First-principles data

We ran HISS on PtCu5Al4 (P3m1) and found that its computed band gap is 0.00 eV. When Co<sub>3</sub>P (tricobalt phosphide) (I-4) is calculated with DFT-PBEsol, the formation energy per atom is -0.42 eV per atom. We ran DFT-r2SCAN on Co<sub>3</sub>Ru<sub>7</sub> (C2/m) and found that its density of electronic states g(E) within roughly 0.2 eV on either side of the Fermi level is 1.019 states/eV per atom. When Sr3Ni2O5 (Immm) is calculated with DFT-r2SCAN, the density of electronic states g(E) within roughly 0.2 eV on either side of the Fermi level is 0.238 states/eV per atom, the degree of spin polarisation around E<sub>F</sub> is -39.27 % and the largest local magnetic moment (spin contribution) is 0.388 μB. We ran DFT-PBEsol on Mg<sub>2</sub>YSbO<sub>6</sub> (R3) and found that its electron effective mass is 0.43 m₀. When MnAs<sub>2</sub>Se<sub>2</sub> (P-3m1) is calculated with rev-vdW-DF2, the net magnetization is 0.44 μ_B/atom. We ran DFT-r2SCAN on La<sub>2</sub>SbTe (Imma) and found that its density of electronic states g(E) within roughly 0.4 eV on either side of the Fermi level is 0.451 states/eV per atom. When Li<sub>6</sub>PSe<sub>5</sub>Cl (F-43m) is calculated with DFT (LDA), the formation energy per atom is -0.94 eV per atom. When Ti<sub>4</sub>CuNi (P4/mmm) (pressure: 8 GPa) is calculated with MACE-MPA-0 (machine-learned potential), the average volume per atom is 14.4 A^3/atom. We ran DFT-PBEsol on CsCl-type TiRu and found that its density of electronic states g(E) within roughly 0.2 eV on either side of the Fermi level is 0.263 states/eV per atom, its mean magnitude of the group velocity on the Fermi surface is 6.892 10⁵ m/s, its polycrystalline shear modulus in the Voigt-Reuss-Hill approximation is 117.2 GPa, its aggregate Young's modulus Y (VRH) is 301.6 GPa, its elastic stiffness constant C<sub>11</sub> is 452.4 GPa and its elastic stiffness constant C<sub>12</sub> is 126.4 GPa. When Gd<sub>2</sub>Au<sub>2</sub>In (P4/mbm) is calculated with DFT-PBEsol, the formation energy per atom is -0.83 eV per atom. We ran mBEEF on CoNi<sub>3</sub>Se<sub>4</sub> (P-43m) (-1.5% (110) biaxial strain, out-of-plane dimension fixed) and found that its net magnetization is 0.15 μ_B/atom. We ran DFT-HSE06 on FeMn2Pt3 (P3m1) (remark: not the ground state) and found that its formation energy per atom is -0.35 eV per atom. When MnCu<sub>5</sub>Sb (P4/mmm) is calculated with DFT (LDA), the density of electronic states g(E) within roughly 0.2 eV on either side of the Fermi level is 0.498 states/eV per atom, the degree of spin polarisation around E<sub>F</sub> is -26.65 % and the largest local magnetic moment (spin contribution) is 3.243 μB. When V<sub>2</sub>NbGa<sub>2</sub> (P4/mbm) is calculated with r²SCAN+SOC, the density of electronic states g(E) within roughly 0.2 eV on either side of the Fermi level is 0.475 states/eV per atom. We ran DFT-r2SCAN on Ba<sub>4</sub>Mo<sub>2</sub>SO<sub>7</sub> (C2/m) and found that its formation energy per atom is -2.42 eV per atom. When Hf3WCo2Ge3 (Amm2) is calculated with DFT (LDA) (remark: doubtful: it includes the strain energy of another functional's geometry), the formation energy per atom is -0.63 eV per atom. When stannite Cu2CdSnSe4 (I-42m) (-3% uniaxial strain along [100]) is calculated with vdW-DF, the strain-induced change in total energy is 1.979 meV/atom and the uniaxial stress (tension positive) is -0.745 GPa. When Ta<sub>6</sub>FeP<sub>2</sub> (P-62m) is calculated with DFT-HSE06, the bulk modulus B<sub>0</sub> is 242 GPa. When Ta<sub>3</sub>MoC<sub>4</sub> (Pm-3m) is calculated with DFT-PBEsol, the average volume per atom is 10.7 A^3/atom. When V<sub>7</sub>Ag (I4/mmm) is calculated with DFT-PBEsol (remark: doubtful: the average over energy may be far from the value at the Fermi level itself, and can even change the other way), the density of electronic states g(E) within roughly 0.2 eV on either side of the Fermi level is 1.064 states/eV per atom. We ran PET-MAD-S 1.6 (machine-learned potential) on CaYCu<sub>2</sub>Ga<sub>4</sub> (Amm2) and found that its formation energy per atom is -0.50 eV per atom. When AlGa<sub>4</sub>NP<sub>4</sub> (R3m) ((0001) biaxial strain, ε = -1.5%) is calculated with DFT-PBEsol, the strain-induced change in total energy is 5.536 meV/atom and the mean in-plane stress σ<sub>∥</sub> (positive = tensile) is -3.301 GPa. When AgCuS<sub>6</sub> (C2/m) is calculated with PET-OMAD-S (machine-learned potential) (remark: doubtful: it includes the strain energy of another functional's geometry), the formation energy per atom is 0.00 eV per atom.